Calculated properties

WMoSe$_{6}$ (P4/mmm) by optB88-vdW => volume 31 Å³ per atom
CdHgSSe (P3m1), uniaxial [0001] strain of +0.8% by PBEsol => volume 27 Å³ per atom